Calculated properties

Calculations on Cu₃VO₄ (copper(I) orthovanadate) in I4̄2m with an independent-particle absorption spectrum (r2SCAN+U) yield a limiting solar efficiency of a film 100 nm thick of 15.7 %.